DFT results

crystal  method  minimum adsorbate–surface C–W distance [Å]  minimum adsorbate–surface O–W distance [Å]  longest C-C bond length in the adsorbate [Å]  carbon–oxygen bond length in the adsorbate [Å]
CHCH(O)CHCHC adsorbed on W(110)  rev-vdW-DF2  2.05  2.12  1.57  1.44